| Compound | Symmetry | Case | Method | Remark | Result |
|---|---|---|---|---|---|
| tetragonal TiNbSb (0 0 1) surface | P4/nmm | 17.6 Å thick film | HSE06 hybrid DFT | - | density of states within about 0.2 eV of the Fermi level 0.532 states/eV per atom |
| HfV3C4 | R-3m | (11-20) surface, 4.5 Å film | HSE06 hybrid DFT | - | density of states within about 0.2 eV of the Fermi level 0.337 states/eV per atom |
| cubic MoAl (1 1 0) surface | Fd-3m | 8.7 Å thick film | r2SCAN meta-GGA | - | density of states within about 0.2 eV of the Fermi level 0.598 states/eV per atom |
| TaMoS3Te | P2/m | sheet, 1 layer | r2SCAN+rVV10 | - | density of states within about 0.2 eV of the Fermi level 0.512 states/eV per atom |
| Ti2Au2C | R-3m | - | DFT (PBEsol) | - | density of states within about 0.2 eV of the Fermi level 0.469 states/eV per atom; shear modulus (Hill average) 66.81 GPa; Young's modulus (Hill average) 177.1 GPa; elastic constant C11 251.3 GPa; elastic constant C12 114.2 GPa; elastic constant C13 126.0 GPa |
| hexagonal Fe3As (10-10) surface | P6_3/mmc | 4.3 Å thick film | PBEsol+SOC | - | density of states within about 0.2 eV of the Fermi level 0.875 states/eV per atom; largest spin moment on one atom 2.518 μB; largest orbital moment on one atom, in size 0.060 μB |
| trigonal Y2HfN3 (11-20) surface | P-3m1 | 10.0 Å thick film | BEEF-vdW | - | density of states within about 0.2 eV of the Fermi level 0.392 states/eV per atom |
| Ti3Pd3Ge2Si | P-62m | (10-10) surface, 5.7 Å film | r2SCAN meta-GGA | - | density of states within about 0.2 eV of the Fermi level 1.030 states/eV per atom |
| tetragonal Zr2AuAg (1 1 0) surface | P4mm | 7.4 Å thick film | BEEF-vdW | - | density of states within about 0.2 eV of the Fermi level 0.968 states/eV per atom |
| tetragonal HfTiCu3 (1 0 0) surface | P4/nmm | 6.3 Å thick film | HSE06 hybrid DFT | - | density of states within about 0.2 eV of the Fermi level 0.477 states/eV per atom |
| rhombohedral MgNi4P2 (11-20) surface | R-3m | 5.6 Å thick film | r2SCAN+rVV10 | - | density of states within about 0.2 eV of the Fermi level 0.549 states/eV per atom |
| orthorhombic BaPt3As | Cmcm | - | r2SCAN meta-GGA | - | density of states within about 0.2 eV of the Fermi level 0.478 states/eV per atom |
| ZrAuCu | - | (100) film, about 8 Å thick, with Ti for the outermost Au | DFT (PBEsol) | - | density of states within about 0.2 eV of the Fermi level 1.037 states/eV per atom; spin polarisation near the Fermi level 2.04 %; largest spin moment on one atom 0.100 μB |
| tetragonal SrCa2Zn3 (1 1 0) surface | P4/mmm | 7.8 Å thick film | vdW-DF3-opt2 | - | density of states within about 0.2 eV of the Fermi level 0.899 states/eV per atom |
| rhombohedral Ba6Sr8Ni (11-20) surface | R-3 | 11.3 Å thick film | HSE06 hybrid DFT | - | density of states within about 0.2 eV of the Fermi level 1.050 states/eV per atom |
| Au5CuSn6 | P-31m | (11-20) surface, 7.4 Å film | r2SCAN meta-GGA | doubtful | density of states within about 0.2 eV of the Fermi level 0.552 states/eV per atom |
| tetragonal SrPdRuGe2 (1 0 0) surface | I-4m2 | 4.2 Å thick film | HSE06 hybrid DFT | doubtful | density of states within about 0.2 eV of the Fermi level 0.426 states/eV per atom |
| BaCu2Si | Pmmn | (010) surface, 13.1 Å film | r2SCAN+SOC | - | density of states within about 0.2 eV of the Fermi level 0.326 states/eV per atom |
| tetragonal Mn2Au3Al (1 1 0) surface | P4mm | 9.5 Å thick film | DFT (PBEsol) | - | density of states within about 0.2 eV of the Fermi level 0.457 states/eV per atom; spin polarisation near the Fermi level -26.18 %; largest spin moment on one atom 4.029 μB |
| monoclinic Sr2In3Bi2 (1 1 0) surface | C2/m | 9.5 Å thick film | HSE06 hybrid DFT | - | density of states within about 0.2 eV of the Fermi level 0.358 states/eV per atom |
| cubic MgAuSb (1 1 0) surface | F-43m | 9.1 Å thick film | DFT (PBEsol) | - | density of states within about 0.2 eV of the Fermi level 0.187 states/eV per atom |
| hexagonal LaRhGe (11-20) surface | P6_3/mmc | 4.2 Å thick film | HSEsol | - | density of states within about 0.2 eV of the Fermi level 0.621 states/eV per atom |
| cubic TiVCrMn (1 1 0) surface | F-43m | 8.2 Å thick film | DFT (PBEsol) | - | density of states within about 0.2 eV of the Fermi level 1.292 states/eV per atom |
| hexagonal MnNiSn (11-20) surface | P6_3/mmc | 4.3 Å thick film | r2SCAN meta-GGA | - | density of states within about 0.2 eV of the Fermi level 0.672 states/eV per atom; spin polarisation near the Fermi level -27.94 %; largest spin moment on one atom 4.091 μB |
| hexagonal HfTe (11-20) surface | P-6m2 | 11.1 Å thick film | TM | - | density of states within about 0.2 eV of the Fermi level 0.453 states/eV per atom |
| CsRh2As2 | I4/mmm | (101) surface, 7.7 Å film | r2SCAN meta-GGA | - | density of states within about 0.2 eV of the Fermi level 0.699 states/eV per atom |
| tetragonal Ta2MoGa | P4/mmm | - | rMS-RPBEl | - | density of states within about 0.2 eV of the Fermi level 0.606 states/eV per atom; mean Fermi velocity 3.819 10⁵ m/s |
| cubic V2MoMn (1 1 0) surface | Fm-3m | 8.3 Å thick film | optB86b-vdW | - | density of states within about 0.2 eV of the Fermi level 0.971 states/eV per atom |
| MgZrCo | Cmcm | - | DFT (PBEsol) | - | density of states within about 0.2 eV of the Fermi level 0.701 states/eV per atom; shear modulus (Hill average) 36.08 GPa; Young's modulus (Hill average) 93.26 GPa; Poisson's ratio (Hill average) 0.292; longitudinal speed of sound in a polycrystal 4.792 km/s; transverse speed of sound in a polycrystal 2.595 km/s |
| tetragonal Ni3CuAl2 (1 1 0) surface | P4/mmm | 6.1 Å thick film | MS-B86bl | - | density of states within about 0.2 eV of the Fermi level 0.449 states/eV per atom |
| hexagonal Y3CuAl3Si2 | P-62m | - | DFT-LDA | - | density of states within about 0.2 eV of the Fermi level 0.454 states/eV per atom |
| RhCu5 | - | thin (010)-oriented layer, ca. 7 Å thick, outermost copper exchanged for platinum | HSE06 hybrid DFT | - | density of states within about 0.2 eV of the Fermi level 0.547 states/eV per atom |